DFT results

[ωB97M-V/SMD//B3LYP-D4] intermediate species in In–N bond rupture via HCl attack on In(OH)F(H2O)-NHIn(OH)2(H2O) (a molecular model of InN) in aqueous medium, 3 further explicit waters, etchant at 1 mol/L, its parts already together, a path on which the metal first binds the new group; at this point: with the bond whole and a new group other than water on the metal: Wiberg bond order of the new In–Cl bond = 0.62